Computed values

SrMg2N2 (space group P-3m1)
functional: PBE0
calculated minimum vertical band gap: 3.459 eV

SnZnO2 (space group P3m1)
functional: AM05
remark: doubtful: the gap is so narrow that the bands may be crossed or inverted
calculated minimum vertical band gap: 0.763 eV

α-AlF3 (space group R-3c), biaxial ε_∥ = +2%, (0001) plane
functional: HSE06@PBE
calculated minimum vertical band gap: 9.992 eV
experiment: unstrained AlF3 (R-3c): band gap = 11.0 eV (approximate value)

InGaTe2 (space group I222)
functional: r²SCAN
calculated minimum vertical band gap: 0.262 eV

Sr2SnTiO6 (space group I4/m), -1.5% biaxial strain in the (100) plane
functional: PBE0
calculated minimum vertical band gap: 5.599 eV

Ba2Sc4HfZrO12 (space group Pm), at 16 GPa
functional: HSE
calculated minimum vertical band gap: 5.442 eV

Cd2SeS (space group P-4m2), +2% axial strain in the [100] direction
functional: PBE0@PBE
calculated minimum vertical band gap: 2.324 eV

Ge2PbC3 (space group P3m1), -2.25% uniaxial strain along [0001], other dimensions held
functional: LDA
remark: doubtful: the gap is so narrow that the bands may be crossed or inverted
calculated minimum vertical band gap: 0.821 eV